crystal, space group, system, theory, remark, result
amorphous Ga-Zn mixed oxide with a molar Ga-to-Zn ratio of 5:1, -, "O atom (bonded to 3 Ga; 2.82 Å from the defect) at an O vacancy with one H 2.4 Å away (charge -1; as H on metal; the missing O was bonded to 3 Ga; the metals nearest to the vacant site are Ga at 1.5 Å, Ga at 1.7 Å, Ga at 2.1 Å, Ga at 3.1 Å and Zn at 3.4 Å)", LAK on r²SCAN geometries, such values missed their lab check; a learned potential made the glass; metals trap two of the electrons, ¹⁷O QCC (C_Q) 4.84 MHz
zinc blende GaP, -, "defect pair of a missing phosphorus atom and a cadmium-on-gallium substitution, charge +1, spin 1/2, about Cs symmetry, nucleus: Ga with 4 P at 2.36 to 2.39 Å, 3.68 Å from the atom with the most spin, mean of 2 alike, the higher in isotropic coupling's size of 2 such", r²SCAN on HSE06 geometries, this charge is never the stable one; the isotropic part lacks core polarization; in a test radical the isotropic part was over 25% off the all-electron value, isotropic hyperfine parameter a(⁶⁹Ga) 26.3 MHz; ⁶⁹Ga anisotropic hyperfine parameter b (A∥ = a + 2b) 2.06 MHz
diamond cubic Si, Fd-3m, "Au on Si's site next to interstitial Cr, charge +1, spin 1, about C3v symmetry, nucleus: Si with 4 Si at 2.35 to 2.36 Å, 8.21 Å from the atom with the most spin, mean of 3 alike", DD-PBE0 on HSE06 geometries, may be spin-contaminated, spin-up minus spin-down electron count in the atom's Voronoi cell -0.028 electrons
a-InGaZnO (In:Ga:Zn = 5:1:6), -, "O atom (bonded to 3 In and 1 Zn; 2.90 Å from the defect) at an O vacancy holding one H (charge -1; as H on metal; the missing O was bonded to 3 In and 1 Ga; nearest metals In at 2.2 Å, In at 2.6 Å, Ga at 2.7 Å, In at 2.8 Å and In at 3.3 Å)", HSE06 on r²SCAN geometries, "such values missed their lab check; a learned potential made the glass; it may ionize in a larger cell; metals trap two of the electrons, and in HSE06 such forms are almost never as stable as charge +1", ¹⁷O QCC (C_Q) -3.07 MHz